DFT results

ReSSe (R3m) / LDA (remark: doubtful: it includes the strain energy of another functional's geometry) / formation energy: -0.31 eV/atom
GeO8Si2Zr (I-4m2) / PBE / volume: 10.5 Å³/atom
CuLiS8Ti4 (F-43m), +2% [111] uniaxial strain / PBE / volume: 18.4 Å³/atom
Al4Ir2NiRh (P4mm), biaxially strained by +1.5% in the (001) plane / PBE / strain normal to the (001) plane: -2.046 %